Computed values

We ran HSE06 hybrid DFT on RbMgSb (space group P4/nmm, #129) and found that its calculated Eg is 1.7 eV.
We ran r2SCAN+SOC on FeNiCu₂ (space group P4mm, #99) and found that its D(E) averaged from about 0.2 eV below to about 0.2 eV above EF is 0.533 states/eV per atom, its highest spin magnetic moment among all atomic sites is 2.934 Bohr magnetons and its largest single-atom μ_orb (magnitude) is 0.051 Bohr magnetons.
When LuFCl₂ (space group C2/c, #15) is calculated with DFT (PBEsol) (remark: without LO-TO splitting), the ω_max(Γ) is 479 1/cm.
We ran r2SCAN meta-GGA on Sc2InAlN4 (space group P2/m) and found that its effective mass of electrons is 0.53 m_e.
We ran WC on ZnTi₅ (space group P6̄m2, #187) and found that its mean atomic volume is 16 Å³ per atom.
When BaS₂ (space group Immm, #71) (+1.2% isotropic strain within the (010) plane) is calculated with r2SCAN meta-GGA, the calculated minimum vertical band gap is 1.662 eV.
When δ-Al₃Ni₂ (space group P3̄m1, #164) is calculated with HSE06 hybrid DFT, the calculated Eg is 0.0 eV.
When AuAl (space group P6₃/mmc, #194) (same cell size and shape as AuSn) is calculated with HSE06 hybrid DFT, the D(E) averaged from about 0.2 eV below to about 0.2 eV above EF is 0.461 states/eV per atom and the mean magnitude of the group velocity on the Fermi surface is 9.087 10⁵ m/s.